DFT results

* Ga4ZnAs4S (#160), europium on the zinc site (EuZn), in the growth that favours it most: r2SCAN with HSE06 band edges ΔHf (EF = E_VBM + Eg/2) 1.27 eV